Computed values

Q: What does r2SCAN+rVV10 give for GaInTe4Tl2 (space group I-42m)?
A: The volume is 32 Å³ per atom.

Q: What does r2SCAN give for ordered LaGa0.5Al0.5 (space group Amm2)?
A: The volume is 29 Å³ per atom.

Task: estimate the r2SCAN result for BaCa2Mg2Sn2 (space group R-3m).
Answer: volume 31 Å³ per atom

Q: What does r2SCAN give for CoZn6 (space group Cmmm)?
A: The volume is 14 Å³ per atom.